First-principles data

MoO4Pb (space group No. 109) / SevenNet-l3i5 (machine-learned potential) (remark: doubtful: the cell and its end members may not have kept one structure) / mixing energy relative to PbO2 and MoO2 in the P42/mnm structure: -54.92 meV per atom